## tetragonal aluminum thiophosphate (AlPS4) (P-42c), holes
r2SCAN+SOC results
thermoelectric power at 900 K and a carrier density of 1e+18 cm⁻³: 745 μV/K
thermoelectric power at 900 K and a carrier density of 1e+19 cm⁻³: 546 μV/K
thermoelectric power at 900 K and a carrier density of 1e+20 cm⁻³: 350 μV/K
thermoelectric power at 900 K and a carrier density of 1e+21 cm⁻³: 162 μV/K